Calculated properties

r2SCAN+rVV10 predicts that a shorted MIM structure with VN(001) plates and a (001)-oriented P4mm BaTiO3 insulator (16 cation planes thick, ending in TiO2 below and BaO above, rock-salt VN strained to fit the film, abrupt single-domain model, polarized away from the top interface, at the interface that the polarization points toward) (remark: not checked against measurements) has an areal density of contacts from the film's Ti to the electrode's V of 25.4 per nm², a shortest length of contacts from the film's Ti to the electrode's V of 2.74 Å, a mean length of contacts from the film's Ti to the electrode's V of 2.79 Å, an areal density of contacts from the film's Ba to the electrode's V of 12.7 per nm², a shortest length of contacts from the film's Ba to the electrode's V of 4.37 Å and a mean length of contacts from the film's Ba to the electrode's V of 4.37 Å.